r2SCAN run on AuPd4B [C2/m, monoclinic] finished: volumetric mass density = 12.27 g cm⁻³, formation energy ΔEcp relative to the most competing phases = -15 meV per atom, E_coh = 4.58 eV/atom, density of states at the Fermi level = 0.28 per eV per atom
r2SCAN run on Hg4SeS3 [P-43m] finished: volumetric mass density = 7.55 g cm⁻³, formation energy ΔEcp relative to the most competing phases = 28 meV per atom, E_coh = 1.87 eV/atom, density of states at the Fermi level = 0.00 per eV per atom
r2SCAN+rVV10 run on MAX-phase GaTi2N finished: volumetric mass density = 5.82 g cm⁻³, formation energy ΔEcp relative to the most competing phases = -39 meV per atom, E_coh = 5.79 eV/atom, density of states at the Fermi level = 0.40 per eV per atom [measured: density = 5.75 g/cm³ (hexagonal, from lattice parameters)]
r2SCAN run on CrB-type CoY finished: volumetric mass density = 5.87 g cm⁻³, formation energy ΔEcp relative to the most competing phases = 17 meV per atom, E_coh = 4.52 eV/atom, density of states at the Fermi level = 0.26 per eV per atom
r2SCAN run on Ga9Ir3Sr2 [C2/c, monoclinic] finished: volumetric mass density = 9.32 g cm⁻³, formation energy ΔEcp relative to the most competing phases = -28 meV per atom, E_coh = 4.19 eV/atom, density of states at the Fermi level = 0.34 per eV per atom
r2SCAN run on LiCaPb [P-6m2] finished: volumetric mass density = 5.46 g cm⁻³, formation energy ΔEcp relative to the most competing phases = -23 meV per atom, E_coh = 2.76 eV/atom, density of states at the Fermi level = 0.33 per eV per atom
r2SCAN run on CuZrSi2 [P4/nmm, tetragonal] finished: volumetric mass density = 5.66 g cm⁻³, formation energy ΔEcp relative to the most competing phases = 23 meV per atom, E_coh = 5.27 eV/atom, density of states at the Fermi level = 0.36 per eV per atom
r2SCAN run on In2Sr4N [I41/amd, tetragonal] finished: volumetric mass density = 4.69 g cm⁻³, formation energy ΔEcp relative to the most competing phases = -23 meV per atom, E_coh = 3.04 eV/atom, density of states at the Fermi level = 0.42 per eV per atom [measured: density = 4.69 g/cm³ (tetragonal, calculated from X-ray cell)]
r2SCAN run on V6RhCu [Pm-3] finished: volumetric mass density = 7.50 g cm⁻³, formation energy ΔEcp relative to the most competing phases = 34 meV per atom, E_coh = 4.84 eV/atom, density of states at the Fermi level = 0.87 per eV per atom
r2SCAN+rVV10 run on Tc2ULa2 [C2/c, monoclinic] finished: volumetric mass density = 9.64 g cm⁻³, E_coh = 5.66 eV/atom, density of states at the Fermi level = 0.98 per eV per atom
r2SCAN run on Nb2Ba4O9 [P63/m, hexagonal] finished: volumetric mass density = 5.49 g cm⁻³, E_coh = 6.25 eV/atom
r2SCAN run on BaLiP [P63/mmc, hexagonal] finished: volumetric mass density = 3.77 g cm⁻³, formation energy ΔEcp relative to the most competing phases = -39 meV per atom, E_coh = 3.44 eV/atom
r2SCAN run on CdAg2GeTe4 [I-4, tetragonal] finished: volumetric mass density = 5.85 g cm⁻³, formation energy ΔEcp relative to the most competing phases = -5 meV per atom, E_coh = 2.69 eV/atom
r2SCAN run on Sc2CdO4 [Fd-3m, cubic] finished: volumetric mass density = 4.86 g cm⁻³, formation energy ΔEcp relative to the most competing phases = 2 meV per atom, E_coh = 6.04 eV/atom
r2SCAN+U run on NiTeO4 [P21/c] finished: volumetric mass density = 6.29 g cm⁻³, formation energy ΔEcp relative to the most competing phases = -55 meV per atom
r2SCAN run on Mo2Hg2O7 [P-1, triclinic] finished: volumetric mass density = 7.05 g cm⁻³, formation energy ΔEcp relative to the most competing phases = -7 meV per atom, E_coh = 4.55 eV/atom
r2SCAN run on Pt2GeO6 [Pnnm, orthorhombic] finished: volumetric mass density = 9.75 g cm⁻³, E_coh = 4.56 eV/atom
r2SCAN run on Nb2ZrC [Cmmm, orthorhombic] finished: volumetric mass density = 7.33 g cm⁻³, formation energy ΔEcp relative to the most competing phases = 82 meV per atom, E_coh = 6.98 eV/atom, density of states at the Fermi level = 0.55 per eV per atom
r2SCAN+rVV10 run on PbLa2Ge2 [Cmmm, orthorhombic] finished: volumetric mass density = 7.77 g cm⁻³, formation energy ΔEcp relative to the most competing phases = 36 meV per atom, E_coh = 4.78 eV/atom, density of states at the Fermi level = 0.57 per eV per atom
r2SCAN+rVV10 run on ordered Mg0.25Zn0.75S [P-43m, cubic] finished: volumetric mass density = 3.60 g cm⁻³, formation energy ΔEcp relative to the most competing phases = 27 meV per atom, E_coh = 3.52 eV/atom
r2SCAN run on NiMg4Li3 [P4/mmm, tetragonal] finished: volumetric mass density = 2.01 g cm⁻³, formation energy ΔEcp relative to the most competing phases = 26 meV per atom, E_coh = 2.08 eV/atom, density of states at the Fermi level = 0.44 per eV per atom
r2SCAN run on RuMn4V5 [P4/mmm, tetragonal], no spin finished: volumetric mass density = 7.98 g cm⁻³, E_coh = 4.44 eV/atom, density of states at the Fermi level = 0.449 per eV per atom
r2SCAN+rVV10 run on GaInZnSe4 [I-4, tetragonal] finished: volumetric mass density = 5.34 g cm⁻³, formation energy ΔEcp relative to the most competing phases = 3 meV per atom, E_coh = 3.34 eV/atom
r2SCAN+rVV10 run on HgCs2AsBr6 [Fm-3m, cubic] finished: volumetric mass density = 5.00 g cm⁻³, formation energy ΔEcp relative to the most competing phases = 52 meV per atom, E_coh = 2.53 eV/atom, density of states at the Fermi level = 0.19 per eV per atom
r2SCAN run on HfCrAl [Amm2] finished: volumetric mass density = 8.41 g cm⁻³, formation energy ΔEcp relative to the most competing phases = 65 meV per atom, E_coh = 4.73 eV/atom, density of states at the Fermi level = 0.66 per eV per atom
r2SCAN+rVV10 run on MgHgSeS [P3m1] finished: volumetric mass density = 5.43 g cm⁻³, formation energy ΔEcp relative to the most competing phases = 99 meV per atom, E_coh = 2.96 eV/atom
r2SCAN+rVV10 run on GeSiTe3 [P21/c, monoclinic] finished: volumetric mass density = 5.18 g cm⁻³, formation energy ΔEcp relative to the most competing phases = 117 meV per atom, E_coh = 3.22 eV/atom
PBEsol run on LaCa3Ge2 [Pmc21, orthorhombic] finished: volumetric mass density = 4.07 g cm⁻³, formation energy ΔEcp relative to the most competing phases = 39 meV per atom, density of states at the Fermi level = 0.73 per eV per atom
r2SCAN run on titanium nitride (TiN) finished: volumetric mass density = 5.42 g cm⁻³, E_coh = 6.67 eV/atom, density of states at the Fermi level = 0.407 per eV per atom [measured: density = 5.43 g/cm³ (theoretical density), cohesive energy = 6.62 eV per atom (NaCl type)]
r2SCAN run on Ta2AlO6 [Cmmm, orthorhombic] finished: volumetric mass density = 8.35 g cm⁻³, formation energy ΔEcp relative to the most competing phases = 41 meV per atom, E_coh = 7.12 eV/atom
r2SCAN+rVV10 run on Ge2SiAs3 [C2/m, monoclinic] finished: volumetric mass density = 4.70 g cm⁻³, formation energy ΔEcp relative to the most competing phases = 2 meV per atom
r2SCAN+rVV10 run on ordered InTe0.5Se0.5 [R3m, rhombohedral] finished: volumetric mass density = 5.56 g cm⁻³, formation energy ΔEcp relative to the most competing phases = 19 meV per atom, E_coh = 3.15 eV/atom